DFT results

Task: estimate the r2SCAN+rVV10 result for the fluorinated monoclinic HfO$_2$($\bar{1}$11) surface at a F coverage of 18.3 nm⁻² (in a rebuilt form of the surface, 1.31 nm² cell) (remark: the surface has many rebuilt forms, and lower ones may exist; the surface is metastable, as it has a lower form).
Answer: highest occupied level of the slab (relative to vacuum) -9.90 eV and lowest unoccupied level of the slab (relative to vacuum) -4.78 eV

Task: estimate the HSE06 ΔSCF on r2SCAN+rVV10 geometries result for a C atom (in C3H9Si; bonded to 3 H and Si; one of 3 alike) of the adsorbed product of the step N-H* + SiMe3(NMe2) → N-SiMe3* + HNMe2 on aminated (001) surface of monoclinic HfO$_2$ with 3.8 bridging NH$_2$ and 3.8 bridging OH groups per nm² (coverage 0.95 per nm²) (remark: its lab check passed, but had no case like this; the surface is metastable, as it has a lower form; the product may have lower forms).
Answer: core-level C 1s binding energy (from the vacuum level of the adsorbate-free surface, calibrated to one measured line) 288.54 eV

Task: estimate the optB88-vdW on rev-vdW-DF2 geometries result for an ordered monolayer of the silanetriol C11H26O4Si (O-H* + R-Si(OH)3 → O-Si(OH)2R* + H2O, R = 11-hydroxyundecyl) on α-cristobalite SiO$_2$(101) (4.9 single silanols/nm²) (remark: this kind of calculation missed its lab check; the silanes aren't cross-linked).
Answer: packing density with the lowest energy per molecule (out of 2.45 and 4.9) 4.90 molecules/nm²

Task: estimate the r²SCAN result for an In atom (bonded to 5 O; 3.37 Å from the defect) at interstitial H (charge -1; as a hydroxyl; nearest metals Ga at 2.3 Å, In at 2.5 Å, In at 2.8 Å, In at 3.1 Å and In at 3.4 Å) in amorphous oxide of In and Ga in the atomic ratio 1:1 (remark: such values missed their lab check, which had only other elements; a learned potential made the glass; metals trap two of the electrons, and in HSE06 such forms are almost never as stable as charge +1; includes a lasting rearrangement of the glass).
Answer: quadrupole coupling C_Q of ¹¹⁵In 213 MHz and field-gradient asymmetry η 0.54

Q: What does transition-state theory on optB88-vdW//r2SCAN+rVV10 give for the reaction [C5H5N]* + Ru(PhEt)(Et-chd) → [C5H5N]Ru(PhEt)* + Et-chd (Ru(PhEt)(Et-chd) = (1-ethyl-1,4-cyclohexadiene)(ethylbenzene)ruthenium) at a full inhibitor layer of pyridine (bound by pyridine → pyridine*; 2.5 per nm²), less one molecule per cell, on clean ruthenium (0001) surface (1.57 nm² cell, gas at 10 Pa) (remark: not checked against measurements; a spectator ligand has slipped on or left its metal; from a constrained structure, not a true saddle; its electronic state is in doubt; with estimated vibrations)?
A: The log10 of the net rate per site in s⁻¹, ignoring competing reactions (150 °C) is -9.0, the log10 of the net rate per site in s⁻¹, ignoring competing reactions (250 °C) is -6.2 and the log10 of the net rate per site in s⁻¹, ignoring competing reactions (350 °C) is -5.4.

Task: estimate the r2SCAN+rVV10//rev-vdW-DF2 result for the reaction MoH2Cp2* + H* → MoHCp2* + H2* on Mo(110) precovered with 4.6 H per nm² (1.75 nm² cell) (remark: the same calculation in rev-vdW-DF2 missed its lab check on clean surfaces' barriers; only an estimate, as no saddle converged).
Answer: activation barrier from the separately adsorbed reactants 2.55 eV

Task: estimate the PBE0-D3(BJ) result for the gas-phase reaction GaMe2(iPr) → GaMe2 + iPr (remark: not checked against measurements).
Answer: bond dissociation enthalpy at 298 K 262.1 kJ/mol and reaction entropy at 298 K and 1 bar 175 J/(mol K)

Q: What does rev-vdW-DF2//r2SCAN+rVV10 give for the reaction N-H* + MoO2Cl2 → N-MoO2Cl* + HCl at a full inhibitor layer of phenol (bound by phenol → C6H5O* + H*; 1.7 per nm²) on a-Si$_3$N$_4$ with 4.3 NH$_2$/nm² and 4.3 NH/nm² (1.16 nm² cell) (remark: not checked against measurements; its edge-sharing tetrahedra may be unusually reactive; one patch of a glass that a learned potential made; the slab has a lower form)?
A: The transition-state energy (relative to the separated reactants) is 0.02 eV, the activation barrier (from the adsorbed state) is 1.21 eV, the reaction energy (from the separated reactants to the adsorbed products) is -0.29 eV and the reaction energy (from the separated reactants to the separated products) is 0.13 eV.

Q: What does r2SCAN on r2SCAN+rVV10 geometries give for a C atom (bonded to H and 3 F) of gaseous trifluoromethane (CHF3) (isolated molecule)?
A: The Bader charge of C (ground state) is 1.84 e and the Bader charge of C (with the core hole, counting its charge) is 0.92 e.

Q: What does HSE give for C54 TiGe$_2$ (with a the shortest axis and c the longest) (remark: not checked against measurements)?
A: The ballistic conductance per area (across the (111) plane) is 0.523 ×10¹⁵ S/m² and the ballistic conductance per area (mean over all planes) is 0.513 ×10¹⁵ S/m².

Q: What does r²SCAN give for ZrCo2Si2 (I4/mmm) (r2SCAN structure)?
A: The mean Fermi velocity is 5.16 ×10⁵ m/s.

Task: estimate the PBEsol on HSE06 geometries result for a Si dangling bond (backed by three O) with added NH2 (charge 0; 2.7 Å into the amorphous SiO2 from the interface; nearest its centre are N at 0.3 Å, H at 1.1 Å and H at 1.1 Å) in a stack of SiO$_2$/Si(001) stack (remark: atoms' shifts narrowly missed their lab check; one small model of the interface).
Answer: initial-state Si 2p binding-energy shift caused by the defect (one atom 1.5 Å from the defect's centre) 0.25 eV, initial-state O 1s binding-energy shift caused by the defect (mean over 2 atoms 2.5 Å from the defect's centre) 0.07 eV, initial-state O 1s binding-energy shift caused by the defect (one atom 2.6 Å from the defect's centre) -0.12 eV, initial-state O 1s binding-energy shift caused by the defect (one atom 3.2 Å from the defect's centre, the lower in value of 2 sorts there) -0.29 eV, initial-state O 1s binding-energy shift caused by the defect (one atom 3.2 Å from the defect's centre, the higher in value of 2 sorts there) 0.08 eV and initial-state O 1s binding-energy shift caused by the defect (one atom 3.3 Å from the defect's centre) 0.12 eV

Q: What does transition-state theory on HSE06-D3(BJ)//r2SCAN+rVV10 give for the reaction O-H* + HfCl4 → O-HfCl3* + HCl at a full inhibitor layer of trimethoxy(propyl)silane (bound by Si(nPr)(OMe)3 + H* → SiC5H13O2* + CH4O; 2.0 per nm²) on amorphous TiO$_2$ film surface with an areal OH density of 4.1/nm² (1.46 nm² cell, gas at 10 Pa) (remark: not checked against measurements; from a constrained structure, not a true saddle; one patch of a glass that a learned potential made; the rate leaves out the wait in a deeper state, so may be far too fast; the top may be a constrained point on the way into the layer; with estimated vibrations)?
A: The log10 of the net rate per site in s⁻¹, ignoring competing reactions (150 °C) is 2.9, the log10 of the net rate per site in s⁻¹, ignoring competing reactions (250 °C) is 3.8 and the log10 of the net rate per site in s⁻¹, ignoring competing reactions (350 °C) is 3.2.

Task: estimate the optB88-vdW//r2SCAN+rVV10 result for the reaction Si-H* + RuCp2 → Si-Ru(C5H5)* + CpH (RuCp2 = bis(cyclopentadienyl)ruthenium) on 4H-SiC(0001) slab with every top-layer silicon atom terminated by one hydrogen atom (0.98 nm² cell) (remark: r2SCAN+rVV10 missed its lab check on barriers; a higher saddle may lie on the way; on the hexagonally stacked one of this polytype's two terraces).
Answer: activation barrier (from the adsorbed state) 2.97 eV and transition-state energy (relative to the separated reactants) 2.45 eV

Q: What does r2SCAN+rVV10//rev-vdW-DF2 give for CH2CHC adsorbed on Si-terminated TiSi(210) (axes b < c < a) (remark: the same calculation in rev-vdW-DF2 missed its lab check)?
A: The formation energy (against CH4(g) and H2(g)) is 3.41 eV.

Task: estimate the rev-vdW-DF2 result for Sc(CH3NC(CH3)NCH2)Cp2 adsorbed on Al/Sc-terminated Al3Sc(111) (remark: some starts fell apart, so it may be short-lived).
Answer: shortest bond from adsorbate C to surface Al 2.15 Å, shortest bond from adsorbate C to surface Sc 2.61 Å, shortest bond from adsorbate N to surface Sc 2.11 Å, longest Sc-C bond length within the adsorbate 2.66 Å, Sc-H bond length within the adsorbate 2.25 Å and longest C-N bond length within the adsorbate 1.46 Å

Q: What does ωB97M-V/C-PCM//B3LYP-D4 give for the formation of SiF(CH$_3$)$_2$(OP(O)(OH)$_2$) and SiH$_3$(OH) from SiF(CH$_3$)$_2$(OSiH$_3$) and H$_3$PO$_4$ in water (undissociated molecules at 1 mol/L in pure water, no explicit solvent) (remark: checked against only a few measurements)?
A: The Gibbs energy of reaction at 25 °C is 9.9 kJ/mol.

Task: estimate the PBE0-D3(BJ) result for gaseous SnH3Me.
Answer: Sn-H distance (centre to ligand) 1.711 Å, Sn-C distance (centre to ligand) 2.140 Å, intrinsic atomic orbital charge on the central Sn 0.71 e and Bader charge on the central Sn 1.44 e

Task: estimate the LAK on r2SCAN geometries result for an O atom (bonded to 2 In and 2 Zn at 1.98 to 2.23 Å) in InGaZnO$_4$ (amorphous) (defect-free, quenched sample 6) (remark: such values missed their lab check; a learned potential made the glass).
Answer: quadrupole coupling C_Q of ¹⁷O -1.67 MHz

Q: What does LDA give for few-layer MoS$_2$ (7 layers, AbA BcB CaC AbA BcB CaC AbA stacking order) (sites lettered from the bottom, anions in capitals) (remark: not checked against measurements)?
A: The spacing between the facing atomic planes of layers 1 and 2 (from the bottom) is 2.891 Å, the spacing between the facing atomic planes of layers 2 and 3 (from the bottom) is 2.895 Å, the spacing between the facing atomic planes of layers 3 and 4 (from the bottom) is 2.895 Å, the spacing between the facing atomic planes of layers 4 and 5 (from the bottom) is 2.895 Å, the spacing between the facing atomic planes of layers 5 and 6 (from the bottom) is 2.894 Å and the spacing between the facing atomic planes of layers 6 and 7 (from the bottom) is 2.892 Å.

Task: estimate the LAK on r2SCAN geometries result for an In atom (bonded to 5 O at 2.05 to 2.32 Å) in In-Ga-Zn oxide (amorphous, 1:3:2 metal atomic ratio) (defect-free, quenched sample 7) (remark: such values missed their lab check, which had only other elements; a learned potential made the glass).
Answer: quadrupole coupling C_Q of ¹¹⁵In -346 MHz

Q: What does rev-vdW-DF2 give for an ordered monolayer of the alkyne C14H26 (Ge-H* + R-C≡CH → Ge-CH=CHR*, R = dodecyl) on H-terminated Ge(100)-(2×1) (one H per dimer atom) (3.13 molecules per nm², 1 per cell) (remark: this kind of calculation missed its lab check; such changes were mostly too negative)?
A: The change in work function on coating (the step in the vacuum level, with no band bending) is -0.78 eV.

Q: What does r²SCAN give for diamond (C)?
A: The distance from C to C (the 4 nearest C) is 1.54 Å and the stretching force constant between C and C (the 4 nearest C) is 13.8 eV/Å².

Task: estimate the LDA result for zinc blende AlN with Zn on 16.7% of the cation sites and Hf on 16.7% of the cation sites (stress-free, one quasi-random Al32Zn8Hf8N48 cell) (remark: not checked against measurements).
Answer: energy relative to the wurtzite phase 28.9 meV per formula unit